r2SCAN + transition-state theory with a kT/h prefactor predicts that a Si dangling bond (backed by three O) near the interface of SiO2 on Si(001) (model 4) (3.3 Å into the amorphous SiO2 from interface 1, total charge 0, reaction: Si• + H2 → Si-H + H) (remark: one path at one site in one model; the same calculation in HSE06 missed its lab check) has a log10(kf/s⁻¹) with zero-point energy correction at 125 °C of 7.8 and a log10(kf/s⁻¹) with zero-point energy correction at 400 °C of 10.1.

HISS + transition-state theory with a kT/h prefactor predicts that a Si dangling bond (back-bonded to two Ge and one Si) near the HfO2/SiO2/Si0.75Ge0.25(001) interface with Si0.75Ge0.25 strained to Si (0.6 Å into the Si0.75Ge0.25 from interface 4, the lower (001) face of Si0.75Ge0.25 against SiO2, total charge 0, reaction: Si-H + NH3 → Si-NH2 + H2) (remark: one path at one site in one model; the bonds that change differ from those named; an end point may not be fully relaxed; more than one step, with one saddle converged; not checked against measurements) has a log10(kf/s⁻¹) with zero-point energy correction at 125 °C of -3.5 and a log10(kf/s⁻¹) with zero-point energy correction at 400 °C of 3.4.